Crystal; Symmetry; Case; Method; Remark; Result
dissociation of adsorbed N2H4 into 2 adsorbed NH2 on Mo(321) with 9.0 preadsorbed CO per nm²; -; simulation cell of 1.11 nm² in the surface plane; rev-vdW-DF2; "the layer has a lower arrangement that the search missed; counts from the reactant's rearranged layer; the search may have missed a lower arrangement of the layer"; "N–N separation in the transition state of the bond undergoing scission 1.85 angstrom; magnitude of the imaginary frequency at the transition state in the rigid-slab approximation 507 cm^-1; q_Bader(ads) at the TS -0.05 e; zero-point energy contribution to the forward activation barrier -0.12 eV"
TiN; Fm-3m; cleavage through a sheet of Hf on Ti sites in the (100) plane, 2.79 Hf per nm² or 1 per 4 primitive cells of the plane, neutral cell, cut between atomic planes 2.12 Å apart, with Ti and N outermost on both sides; PBEsol on rescaled r²SCAN geometries; not checked against measurements; "rigid ΔW_sep per Hf atom (doped minus pure crystal) -0.43 eV; ideal cleavage strength (rigid separation, estimated at the opening where the r2SCAN stress peaks) 31.6 GPa; estimated change in peak cohesive stress (σ_max − σ_max,pure)/σ_max,pure at the r2SCAN peak-traction opening -5.8 %"
gas-phase ligand exchange SiCl(CH3)3 + SiCl(CH3)3 → SiCl2(CH3)2 + Si(CH3)4; -; -; ωB97X-D3(BJ); -; "relative entropy ΔS of the singlet TS in step 1 of 2 at 298 K and 1 bar (separated reactants as zero) -175.9 J/(mol K); ΔZPVE (TS minus isolated reactants, singlet PES, step 1 of 2) 3.1 kJ mol⁻¹"
gaseous Y(NH2)(OEt)2; -; name: amidodiethoxoyttrium; binary-encounter-Bethe (BEB) theory on G0W0 levels//ωB97X-D3(BJ); not checked against measurements; "σ_ion (total, electron impact, 70 eV) 23.7 Å²; σ_ion (total, electron impact, 100 eV) 23.2 Å²; σ_ion (total, electron impact, 200 eV) 18.7 Å²; σ_ion (total, electron impact, 500 eV) 11.1 Å²; σ_ion (total, electron impact, 1000 eV) 6.72 Å²"
bare θ-TaN(0001), ending in Ta; -; "Cl atom (bonded to 3 Ta of the surface; one of 2 alike) of reacted HfCl4 (split into Cl2Hf (on Ta) and 2 × Cl (on Ta)), surface coverage 1.12 nm⁻²"; r²SCAN on r²SCAN+rVV10 geometries; "the surface is metastable, as it has a lower form; other products may be lower"; "net Bader charge of the chlorine atom in the ground state -0.73 e; final-state Bader charge of Cl, including the core-hole charge -0.20 e; number of electrons gained by the adsorbate on core-hole formation from Bader analysis, which overestimates the charge transfer 0.55"
a bilayer of ZrSSe (Se-Zr-S from the bottom) on PtSe2 sliding from AbC AbC to AbC BcA stacking; -; sites lettered from the bottom, anions in capitals, strained to a common lattice; r²SCAN+rVV10; not checked against measurements; "a 3.709 angstrom; equibiaxial strain in the PtSe2 layer 0.59 %; biaxial strain, ZrSSe layer with Se-Zr-S ordering from the bottom -0.65 %; absolute vacuum-level offset across a lone ZrSSe layer on this lattice 0.059 V; Δ(V_vac,top − V_vac,bottom) 5.1 mV; 2D ferroelectric polarization (half the magnitude of the out-of-plane dipole change per area on switching) 0.023 pC/m"
wurtzite AlN; -; Ca replacing Al adjacent to Sc replacing Al, charge 0, spin 1/2, about C1 symmetry, nucleus: Al with 4 N at 1.85 to 1.93 Å, 1.93 Å from the atom with the most spin; HSE06; -; "quadrupole coupling constant C_Q(²⁷Al) 9.75 MHz; asymmetry parameter η 0.23; integrated spin magnetization in the atom's Voronoi volume -0.001 electrons; N_s↑ − N_s↓ in the atom's PAW sphere -0.002 electrons; local p-channel spin population (PAW-sphere projection) -0.005 electrons; atomic d spin population ρ_d (PAW sphere) 0.003 electrons"
galena (PbS); Fm-3m, #225; Cr interstitial; r²SCAN+rVV10 with HSE06 band edges; "a lower state may be missing; spin-orbit coupling matters here, and is left out; less sure for a partly filled d or f shell; a charge may not be stable; this method missed its lab check"; "charge-state transition level (+2/+3) referenced to the VBM 0.06 eV; charge-state transition level (+2/+3) under the CBM 0.75 eV"